Simulation summary

Nb4CN2 (I4/mmm); SevenNet-0 (machine-learned potential); cell volume per atom 12.5 Å3/atom